crystal  symmetry  system  functional  volume [Å³/atom]
Pb2HfZrO6  I4mm  at 5 GPa  r2SCAN meta-GGA  14